| Formula | Space group | Method | Result |
|---|---|---|---|
| Sc$_5$Zr$_3$N$_8$ | R$\bar{3}$m, no. 166 | r2SCAN meta-GGA | resistivity at 300 K of a square wire 8 nm wide in r2SCAN, with any correction for spin-orbit coupling 28.5 μΩ cm; Drude lifetime of the electrons at 300 K in r2SCAN, with any correction for spin-orbit coupling 12.1 fs; phonon-limited resistivity at 77 K by Ziman's formula in r2SCAN, with any correction for spin-orbit coupling 0.51 μΩ cm; plasma energy in r2SCAN, with any correction for spin-orbit coupling 5.86 eV; rise of the phonon-limited resistivity with temperature at 300 K 0.500 % per K; ratio of the highest to the lowest resistivity by direction in r2SCAN, with any correction for spin-orbit coupling 1.01 |
| (012)-oriented CaNb$_2$O$_6$ surface | P2$_1$/c, no. 14 | r2SCAN meta-GGA | surface energy 0.84 J/m² |